{"formula": "gaseous SiFCl", "case": "name: chlorofluorosilylene", "xc": "binary-encounter-Bethe (BEB) theory on G0W0 levels//ωB97X-D3(BJ)", "remark": "not checked against measurements", "Maxwellian EII rate coefficient at kT_e = 2 eV [m³/s]": 1.5e-16, "Maxwellian EII rate coefficient at kT_e = 3 eV [m³/s]": 1.3e-15, "Maxwellian EII rate coefficient at kT_e = 5 eV [m³/s]": 9.3e-15, "Maxwellian EII rate coefficient at kT_e = 10 eV [m³/s]": 5e-14}
{"formula": "a-In–Ga–Zn–O with cation ratio In:Ga:Zn = 1:4:1", "case": "O atom (neighbours Zn at 1.95 Å (which has 5 O), Zn at 1.97 Å (4 O), Zn at 2.09 Å (4 O), In at 2.12 Å (5 O)), pristine, quenched model 4", "xc": "DFT (r2SCAN)", "remark": "not checked against measurements; a learned potential made the glass", "O 1s binding energy shift without final-state effects, relative to the O average in the defect-free film [eV]": -0.22}
{"formula": "step Ir(acac)(CO)2* → Ir(acac)(CO)* + CO* on an Ir(111) slab carrying 5.0 preadsorbed C2H5 per nm²", "case": "1.61 nm² cell, acac: acetylacetonate", "xc": "RPBE//rev-vdW-DF2", "remark": "the reactant is unbound in this method, so this means little", "forward activation barrier from the adsorbed reactant [eV]": 0.25}
{"formula": "orthorhombic TiSi2", "sg": "No. 63", "case": "N bound to the Ti vacancy, N coordinated by 3 Si and 1 Ti, vacancy formation energy included, N from NH3 releasing H2, removed Ti referenced to elemental Ti", "xc": "r2SCAN+rVV10 on rescaled r2SCAN geometries", "remark": "not checked against measurements", "heat of solution without zero-point correction [eV]": 3.94, "heat of solution with the ZPE correction calculated in r2SCAN [eV]": 3.53}
{"formula": "hydroxylated α-cristobalite SiO2(101) (4.9 OH/nm², single silanols)", "case": "etch step (*O)3SiF + H2O(g) → (*O)2SiF(OH) + *OH (H2O breaking the Si-O back bond; biaxially strained by -4%), lateral cell size: 1.50 nm²", "xc": "transition-state theory on HSE06-D3(BJ)//r2SCAN+rVV10", "remark": "r2SCAN+rVV10 missed its lab check on barriers", "common logarithm of the rate in s⁻¹ per empty site for crossing the barrier from the gas at 1 Torr and 25 °C": -18.9, "common logarithm of the rate in s⁻¹ per empty site for crossing the barrier from the gas at 1 Torr and 250 °C": -10.0, "common logarithm of the rate in s⁻¹ per empty site for crossing the barrier from the gas at 1 Torr and 600 °C": -5.1, "log10 of the elementary-step rate constant in s⁻¹ from the adsorbed state at T = 25 °C": -18.7, "log10 of the elementary-step rate constant in s⁻¹ from the adsorbed state at T = 250 °C": -5.6, "log10 of the elementary-step rate constant in s⁻¹ from the adsorbed state at T = 600 °C": 1.3}
{"formula": "amorphous phase of GeSe", "case": "reaction Ge-Ge + H2O → Ge-OH + H-Ge of one molecule with one Ge-Ge bond, at one 2.59 Å bond picked for a low transition state and for a low product, with the attacked Ge bonded to 2 Se and 1 Ge, and the leaving Ge to 3 Se and 1 Ge at angles of 107°, 116° and 122° to the bond, at the transition state", "xc": "r2SCAN+rVV10", "remark": "a learned potential made the glass; the highest of 2 saddles", "imaginary-mode wavenumber with the rest of the host held rigid [1/cm]": 67, "attacked germanium to leaving germanium distance [angstrom]": 3.54, "Ge···O separation of the attacked centre and the guest molecule's O [angstrom]": 2.20, "O–H distance (O from the molecule, H the transferred atom) [angstrom]": 0.99, "leaving Ge–transferred H separation [angstrom]": 3.28}
{"formula": "non-crystalline Ga-Zn oxide of metal composition Ga:Zn = 1:1", "case": "O atom (bonded to 3 Zn; to 1 Ga and 2 Zn without the defect; 1.54 Å from the defect) at interstitial H (charge -1; as a hydroxyl; nearest metals Zn at 2.2 Å, Zn at 2.3 Å, Zn at 2.4 Å, Zn at 2.5 Å and Zn at 2.8 Å)", "xc": "HSE06 on r2SCAN geometries", "remark": "such values missed their lab check; a learned potential made the glass; metals trap two of the electrons; includes a lasting rearrangement of the glass", "¹⁷O C_Q [MHz]": 2.91}
{"formula": "a-Si3N4 surface model with 4.3 NH2 sites and 4.3 NH sites per nm²", "case": "etch step (*N)3Si(OH) + H2O(g) → (*N)2Si(OH)2 + *NH (H2O breaking the Si-N back bond), attack on the 1.79 Å bond of the Si with pre-reaction bonds to O (1.65 Å) and N (1.73, 1.78, 1.79 Å), in a cell of 1.16 nm²", "xc": "r2SCAN+rVV10", "remark": "this method missed its lab check on barriers; its edge-sharing tetrahedra may be unusually reactive; one patch of a glass that a learned potential made; one site of one small amorphous model; the surface is metastable, as it has a lower form", "reaction barrier measured from the adsorbed initial state [eV]": 1.04, "energy of the transition state with respect to the infinitely separated reactants [eV]": 0.17, "Ea,rev [eV]": 1.89}
{"formula": "CdSe", "sg": "F-43m", "case": "in shear on (111) along [1-10], other stresses relaxed", "xc": "DFT (r2SCAN)", "τ_true at shear strain γ = 21% [GPa]": 1.74, "τ_true at shear strain γ = 24.5% [GPa]": 1.88, "τ_true at shear strain γ = 28% [GPa]": 2.00, "τ_true at shear strain γ = 31.5% [GPa]": 2.10, "τ_true at shear strain γ = 35% [GPa]": 2.15, "τ_true at shear strain γ = 36.8% [GPa]": 2.13}
{"formula": "Si-doped AlP (F-43m, 7.6×10²⁰ cm⁻³, 3.12% of P sites substituted)", "case": "neutral dopants in a periodic supercell, lattice constants fixed at the undoped r2SCAN values, -43m site symmetry, without SOC", "xc": "HSE06 on r2SCAN geometries", "remark": "not checked against measurements; another form is close in energy, and other methods may prefer it; its carriers are neither clearly free nor bound; the valence band edge is ill-defined", "theoretical centre of gravity of the majority-spin impurity band in the band gap above the top of the valence band [eV]": 0.08, "theoretical onset of the in-gap majority-spin impurity band (VBM set to zero) [eV]": -0.13, "theoretical top of the majority-spin in-gap impurity band relative to the VBM [eV]": 0.19, "fractional occupation of the majority-spin impurity band in the band gap [%]": 100, "percentage silicon character of the dopant-induced in-gap band in the majority spin channel [%]": 16, "in-gap IB weight on the NN atoms of Si (majority spin, ↑) [%]": 11}
{"formula": "ZnO (hexagonal, P63mc) with 2.78% Tl occupancy on the Zn site (1.2×10²¹ cm⁻³)", "case": "regularly spaced neutral dopants, constrained to the pristine r2SCAN cell, no SO coupling", "xc": "LAK on r2SCAN geometries", "remark": "not checked against measurements; its carriers are neither clearly free nor bound", "mean energy of the majority-spin Tl s level in the conduction band (above the valence band edge) [eV]": 1.49, "bottom of the majority-spin Tl s level in the conduction band (above the valence band edge) [eV]": 1.30, "top of the majority-spin Tl s level in the conduction band (above the valence band edge) [eV]": 1.59, "filling of the majority-spin Tl s level in the conduction band [%]": 91, "share on Tl of the majority-spin Tl s level in the conduction band [%]": 31}
{"formula": "cubic Mo3Si", "sg": "No. 223", "case": "Cr3Si-type phase, under pure shear stress on (011) along [100]", "xc": "DFT (PBEsol)", "remark": "the same calculation in r2SCAN missed its lab check; in r2SCAN an instability sets in before the peak", "ideal shear strength (first maximum of the true stress) [GPa]": 23.5}